{"formula": "initially bare Cu(110), after adsorbing 11.2 S per nm²", "case": "0.72 nm² cell", "xc": "r²SCAN+rVV10", "remark": "a rebuilt layer, which a real surface needn't reach; this method missed its lab check on level shifts", "φ [eV]": 5.46, "change in surface work function compared with the surface before modification [eV]": 0.91}
{"formula": "Rh(CH2CHCH)(CO)2(a) → Rh(CO)2(a) + CH2CHCH(a) on the rhodium (211) surface", "xc": "rev-vdW-DF2", "remark": "this method puts whole depositions too far uphill", "ΔE_r (each adsorbed species calculated separately) [eV]": -0.03}
{"formula": "gas-phase reaction MoO2(acac)2 → MoO2(CH3C(O)CHC(CH2)O) + Hacac", "case": "Hacac: acetylacetone (enol), acac: acetylacetonate", "xc": "r²SCAN-D4//PBE0-D3(BJ)", "remark": "not checked against measurements", "ΔH_298K of reaction [kJ mol⁻¹]": 196.3}
{"formula": "Pca2_1 ZrO2:(Al,Y) with 3.12% Al and 3.12% Y on the cation sublattice and 1.56% charge-compensating V_O on the O sublattice", "case": "stress-free, one quasi-random Zr30AlYO63 cell, single domain, axis 1 the long one and 3 along the polarization as counted from fluorite", "xc": "r²SCAN+rVV10", "remark": "not checked against measurements", "piezoelectric strain coefficient d33 [pm/V]": -2.6, "piezoelectric strain coefficient d31 [pm/V]": -3.1, "piezoelectric strain coefficient d32 [pm/V]": -2.8, "piezoelectric strain coefficient d15 [pm/V]": -2.7, "piezoelectric strain coefficient d24 [pm/V]": 10.3, "effective d33,f of a film clamped by its substrate, along c [pm/V]": -4.40}
{"formula": "antipolar orthorhombic (Pbca) Hf0.5Zr0.5O2 doped with 3.12 cat.% Cd, charge-compensated by oxygen vacancies on 1.56% of the O sites", "case": "stress-free, one quasi-random Zr16Hf15CdO63 cell", "xc": "r²SCAN+rVV10", "O effective coordination number": 3.4, "mean bond length of oxygen atoms [Å]": 2.139}
{"formula": "tetragonal (P42/nmc) HfO2:Be with Be at a cation-site fraction of 3.12% and compensating V_O at an O-site fraction of 1.56%", "case": "stress-free, one quasi-random Hf31BeO63 cell", "xc": "r²SCAN+rVV10", "remark": "the tetragonal cell is distorted, and is tetragonal only on average; the cell is held, and may deform if free", "mean BEC of Be [e]": 2.03, "mean BEC of Hf [e]": 5.20, "mean BEC of O [e]": -2.59}
{"formula": "antipolar orthorhombic (Pbca) Hf0.5Zr0.5O2 doped with 9.38 cat.% Pb, charge-compensated by oxygen vacancies on 4.69% of the O sites", "case": "stress-free, one quasi-random Zr15Hf14Pb3O61 cell", "xc": "r²SCAN+rVV10", "average Bader charge of Pb [e]": 1.36, "average Bader charge of Hf [e]": 2.71, "average Bader charge of Zr [e]": 2.68, "average Bader charge of O [e]": -1.35}
{"formula": "Ti3Rh5", "sg": "Pbam", "case": "r2SCAN structure, axes c < a < b", "xc": "LAK + Boltzmann transport with a constant mean free path", "remark": "the same calculation in r2SCAN missed its lab check", "Hall carrier density at 295 K from the absolute value of the average Hall coefficient [×10²² cm⁻³]": 1.66, "Hall mobility per nanometre of carrier mean free path (T = 295 K) [cm²/Vs]": 2.01}
{"formula": "single Mo adatom at an Cu-substituted close-packed step of Mo(110), with every second edge atom replaced by Cu", "xc": "DFT-PBEsol", "remark": "the adatom is metastable, as it's lower once it enters or rearranges the surface; the added element's arrangement is assumed", "step-foot site energy referenced to the terrace [eV]": -0.698}
{"formula": "SiO2 (amorphous, 4.1 surface OH per nm²)", "case": "C atom (in C6H16NSi; bonded to 3 H and C; one of 2 alike) of the adsorbed product of the step O-H* + SiMe3(NEt2) → O-SiMe2(NEt2)* + CH4, coverage 0.69 per nm²", "xc": "r²SCAN ΔSCF on r²SCAN+rVV10 geometries", "remark": "not checked against measurements; one small patch, and a learned potential made the glass; the surface is metastable, as it has a lower form; the product may have lower forms", "core-level C 1s binding-energy shift (relative to C bonded to 3 H and C in gaseous SiMe3(NEt2)) [eV]": -0.16, "initial-state part of the C 1s shift (relative to C bonded to 3 H and C in gaseous SiMe3(NEt2)) [eV]": 0.57, "final-state (screening) part of the C 1s shift (relative to C bonded to 3 H and C in gaseous SiMe3(NEt2)) [eV]": -0.73}
{"formula": "β-Si3N4(0001) with 6.0 NH2 and 6.0 NH per nm²", "case": "reaction N-H* + GaMe3 → N-GaMe2* + CH4 (first ligand exchange), 1.50 nm² cell", "xc": "HSE06-D3(BJ)//r²SCAN+rVV10", "remark": "not checked against measurements", "adsorption energy of the reactant before it reacts (negative values mean binding) [eV]": -1.14, "reaction energy ΔE, separated reactants → separated products [eV]": -1.01, "ΔE_rxn from the separated reactants to the adsorbed products, prior to desorption [eV]": -1.16, "desorption energy of the gaseous product [eV]": 0.15}
{"formula": "single Cl-for-O substitution in an amorphous oxide with cation composition In:Ga:Zn = 1:3:6", "case": "at an O site originally bonded to Ga at 1.83 Å, Zn at 1.94 Å, Zn at 1.94 Å, Zn at 2.40 Å", "xc": "DFT-HSE06", "remark": "a learned potential made the glass; not checked against measurements; one site in one model", "ΔE for filling V_O with ½Cl2 (q = 0 → +1, E_F = E_CBM, negative if favorable) [eV]": -1.07, "ΔE for filling V_O with ½Cl2 (q = +2 → +1, E_F = E_CBM, negative if favorable) [eV]": -1.62}